Simulation summary

[rev-vdW-DF2] monolayer GaSe-type InS on a polar monolayer of α-In2Se3-type Ga2Se3, 1×1 on 1×1 cells, the polar layer strained to fit, as the polar layer's dipole switches from away from GaSe-type InS to toward it (remark: not checked against measurements): change in the electrostatic potential step (vacuum above minus below) = 1.993 V, change in the mean electrostatic potential at GaSe-type InS's atoms relative to the polar layer's = 0.951 V